{"formula": "amorphous In-Ga-O with In:Ga = 1:1", "case": "O atom (bonded to 5 In at 2.21 to 2.55 Å), quenched sample no. 5, free of defects", "xc": "LAK on r²SCAN geometries", "remark": "such values missed their lab check; a learned potential made the glass", "¹⁷O quadrupolar coupling constant C_Q [MHz]": 1.62}
{"formula": "tetragonal SrTiO3", "sg": "I4/mcm", "case": "Au on Ti's site, charge 0, spin 1/2, about C1 symmetry, nucleus: Sr with 12 O at 2.62 to 2.97 Å, 3.38 Å from the atom with the most spin", "xc": "HSE", "remark": "this charge is never the stable one; some of the distortion may be the host's own; the isotropic part lacks core polarization", "⁸⁷Sr A-tensor principal component with the smallest absolute value [MHz]": 0.69, "⁸⁷Sr principal hyperfine coupling constant of intermediate magnitude [MHz]": 0.75, "⁸⁷Sr principal hyperfine coupling constant of largest magnitude [MHz]": 0.76}
{"formula": "tetragonal PbZr0.5Ti0.5O3(001) thin film (space group P4mm) with chromium (001) top and bottom electrodes shorted together", "case": "17 cation planes thick, ending in (Zr,Ti)O2, ordered alloy, bcc Cr strained to fit the film, abrupt single-domain model, planes counted from the interface that the polarization points away from", "xc": "r²SCAN+rVV10", "remark": "not checked against measurements", "N(EF) in cation plane 7 [per eV per cation]": 1.3e-05, "N(EF) in cation plane 8 [per eV per cation]": 5.9e-07, "N(EF) in cation plane 9 [per eV per cation]": 7.4e-06, "N(EF) in cation plane 10 [per eV per cation]": 1e-05, "N(EF) in cation plane 11 [per eV per cation]": 0.00020, "N(EF) in cation plane 12 [per eV per cation]": 0.00023}
{"formula": "wet-etch step in which aqueous NH2O⁻ breaks the Si-H bond of SiGe (modeled as the cluster SiH(GeH3)2-H)", "case": "1 M etchant, 3 more waters treated explicitly, associative channel", "xc": "ωB97M-V/C-PCM//B3LYP-D4", "remark": "this method missed its lab check; no saddle was found, so a constrained structure stands in for it", "Gibbs free energy of the first transition state (Si-O bond formation) relative to the separated reactants at 25 °C [kJ mol⁻¹]": 34.0}
{"formula": "Si(110), with one F on each top Si atom", "case": "etch step (*Si)SiF3 + H2O(g) → *SiH + SiF3(OH)(g) (H2O breaking the last Si-Si back bond; once the site has reacted with 2 F2), 1.25 nm² cell", "xc": "r²SCAN+rVV10", "remark": "not checked against measurements; may include the relief of strain in an etched pit", "reaction energy from separated reactants to separated products [eV]": -2.12, "E(adsorbed products) − E(separated reactants) [eV]": -2.58, "desorption energy E_des of the volatile product [eV]": 0.46}
{"formula": "bare monoclinic-phase HfO2 (001) substrate", "case": "C atom (bonded to 3 H and N; one of 2 alike) of intact adsorbed HNMe2, coverage 0.95 × 10¹⁴ cm⁻²", "xc": "PBEsol ΔSCF on r²SCAN+rVV10 geometries", "remark": "its lab check passed, but had no case like this; the surface is metastable, as it has a lower form", "EB(C 1s) (adsorbate-free surface E_vac = 0, calibrated to one experimental line) [eV]": 291.47}
{"formula": "wurtzite GaN", "sg": "P63mc", "case": "defect pair of a Sn-for-Ga substitution and a Cd-for-Ga substitution, charge +1, spin 1/2, about Cs symmetry, nucleus: Cd with 4 N at 2.13 to 2.25 Å, part of the defect, 2.25 Å from the atom with the most spin", "xc": "PBEsol on HSE06 geometries", "site spin magnetisation (Voronoi-cell integration) [electrons]": 0.035}
{"formula": "clean Mo(110)", "case": "ordered monolayer of the thiol C11H25NS (R-SH → RS* + ½ H2, R = 11-aminoundecyl), 4.09 × 10¹⁴ molecules/cm², 2 per cell", "xc": "optB88-vdW on rev-vdW-DF2 geometries", "remark": "this kind of calculation missed its lab check; such changes were mostly too negative; noisy by about 0.05 eV", "change in work function after coating (Δφ) [eV]": -2.42}
{"formula": "a-ZnSnO3", "case": "reaction Zn-O + H2O → Zn-OH + H-O of one molecule with one Zn-O bond, at one 1.98 Å bond picked for a low product, with the attacked Zn bonded to 5 O, and the leaving O to 2 Zn and 2 Sn at angles of 94°, 102° and 108° to the bond", "xc": "r²SCAN+rVV10", "remark": "a learned potential made the glass; other bonds change too; the attacked bond doesn't fully break", "ZPE correction to the TS energy (relative to the gas-phase molecule and the empty glass) [eV]": 0.01, "zero-point contribution to the energy of reaction (referenced to the isolated molecule and pristine glass) [eV]": 0.07}
{"formula": "thermal ALD of Ru on Ru(10-15) from Ru(dmpd)2, then N2H4", "case": "doses: 10 Pa for 2 s then 100 Pa for 10 s, with 5 s purges, dmpd: 2,4-dimethylpentadienyl", "xc": "a mean-field microkinetic model on RPBE//rev-vdW-DF2 (worse than guessing on published processes)", "remark": "this model missed its lab check; every site acts as a step edge in the model; the precursor already loosens a ligand as it lands; the model has no sink for the precursor's carbon, so any that stays limits growth; no growth of Ru, with solid C favoured; that may be false, as this functional puts deposition too far uphill", "net growth per cycle of ruthenium at a deposition temperature of 100 °C [atoms/nm²]": 0.013, "net growth per cycle of ruthenium at a deposition temperature of 200 °C [atoms/nm²]": 0.00, "net growth per cycle of ruthenium at a deposition temperature of 300 °C [atoms/nm²]": 0.00}
{"formula": "θ-Al2O3", "case": "defect pair of H at an interstitial site and a Si-for-Al substitution, charge +1, spin 1/2, on the Al site with 4 O at a mean 1.77 Å, about C1 symmetry, nucleus: Al with 6 O at 1.86 to 1.99 Å, 4.0 Å from the atom with the most spin", "xc": "HSE", "remark": "this charge is never the stable one; the isotropic part lacks core polarization", "smallest-magnitude principal value of the ²⁷Al hyperfine tensor [MHz]": 17.5, "principal ²⁷Al hyperfine coupling of second-largest magnitude [MHz]": 17.6, "²⁷Al principal hyperfine constant Aii (largest in magnitude) [MHz]": 22.3}
{"formula": "(111) facet of SrF2", "case": "reaction SrI* + F* + SiI4(g) → SrI2* + SiFI3(g) at a top Sr atom (originally bonded to 7 F), A = 1.29 nm² per surface cell", "xc": "HSE06-D3(BJ)//r²SCAN+rVV10", "remark": "not checked against measurements; a state may be metastable", "energy change on ligand uptake [eV]": -0.70}
{"formula": "1T-HfS2", "case": "K at an interstitial site, atoms exchanged with reservoirs of the pure elements", "xc": "r²SCAN+rVV10 with HSE06 band edges", "remark": "a lower state may be missing; not converged with the cell's size; not checked against measurements", "defect formation energy E^f for a mid-gap Fermi level [eV]": -1.09, "stable charge state q at midgap EF [e]": 1}
{"formula": "amorphous In-Ga oxide (In:Ga = 1:5)", "case": "Ga atom (with a share of the trapped electrons; neighbours O at 1.94, 1.95, 1.99 and 2.14 Å; nearest metal Ga at 2.44 Å; 1.71 Å from the defect) at an O vacancy with one H 3.0 Å away (charge -1; as H on metal; the missing O was bonded to 3 Ga; the metals nearest to the vacant site are Ga at 1.4 Å, Ga at 1.7 Å, Ga at 2.2 Å, Ga at 3.5 Å and Ga at 3.5 Å)", "xc": "r²SCAN", "remark": "not checked against measurements; a learned potential made the glass; metals trap two of the electrons, and in HSE06 such forms are almost never as stable as charge +1; includes a lasting rearrangement of the glass; without the cell's charged background, about 0.2 eV higher per unit of positive charge; with the core hole its sign may differ", "initial-state contribution to the Ga 1s binding energy shift from the average over Ga atoms in the defect-free film [eV]": -0.06, "initial-state gallium 1s core-electron binding energy minus that of the same atom without the defect [eV]": -0.09}
{"formula": "TaSi2", "sg": "P6222", "case": "free-standing 1 nm diameter [0001] nanowire, 36 atoms per repeat, as Ta12Si24, 300 K, current along the wire", "xc": "PBEsol on rescaled r²SCAN geometries", "remark": "not checked against measurements; partly reconstructed from the ideal cut", "ballistic conductance at -0.2 eV relative to the Fermi level [G₀]": 2.39, "ballistic conductance at -0.1 eV relative to the Fermi level [G₀]": 2.20, "ballistic conductance at +0.1 eV relative to the Fermi level [G₀]": 2.14, "ballistic conductance at +0.2 eV relative to the Fermi level [G₀]": 3.01}
{"formula": "amorphous Ga-Zn-O with Ga:Zn = 1:1", "case": "Zn atom (bonded to 4 O at 1.91 to 2.13 Å), quenched sample no. 6, free of defects", "xc": "LAK on r²SCAN geometries", "remark": "such values missed their lab check; a learned potential made the glass; the sign means little, as η is near 1", "C_Q (e²qQ/h) of ⁶⁷Zn [MHz]": 27.4}